Calculated properties

With r²SCAN, we obtain for rhombohedral BaRhF6 (R-3, No. 148) an electrons per atom (filled shells, Ba 5p) of 6.0, a band centre from the valence band top (filled shells, Ba 5p) of -10.69 eV, an electrons per atom (filled shells, Rh 4d) of 6.6, a band centre from the valence band top (filled shells, Rh 4d) of -3.35 eV, an electrons per atom (filled shells, F 2p) of 5.6 and a band centre from the valence band top (filled shells, F 2p) of -3.67 eV.
With r²SCAN, we obtain for Zr3RhS (Cmcm) a shear modulus of 62.9 GPa, a Young's modulus of 164 GPa, a Poisson ratio of 0.30, a density of 6.92 g/cm³, a hydrostatic bulk modulus of 137 GPa and a universal anisotropy index of 0.22.